Calculated properties

[r2SCAN+rVV10] orthorhombic lead cadmium sulfide PbCd2S3 [Pmn2_1, orthorhombic]: atomic volume = 26.2 Å³ per atom
[r2SCAN] tetragonal lanthanum thorium scandium germanide LaThSc2Ge2 [P4/mmm, tetragonal]: atomic volume = 25.3 Å³ per atom